Calculated properties

compound	space group	lab value	method	calculated band gap [eV]
SrPbTi2O6	P4mm	Pb0.5Sr0.5TiO3 (alloy): optical gap 3.55 eV (film)	HSE03	2.48